Crystal & Symmetry & Functional & Remark & Formation energy per atom [eV atom⁻¹] \\
\hline
Zn2CdCs2O4 & C2/m & r²SCAN & - & -1.42 \\
Mn3Co & Pm-3m & LDA & doubtful & -0.05 \\
NbTa4CN4 & P3m1 & r²SCAN & - & -1.14 \\
V4Ta & I4/m & HSE06 & - & 0.02 \\
LaAlCO & P63mc & vdW-DF2 & - & -1.74 \\
Sn3Mg2O8 & C2/m & SevenNet-l3i5 (machine-learned potential) & - & -1.92 \\
GaInTe3 & P21/m & rVV10 & - & -0.19 \\
GaBa3O & Pm-3m & HSE06 & doubtful: it includes the strain energy of another functional's geometry & -1.20 \\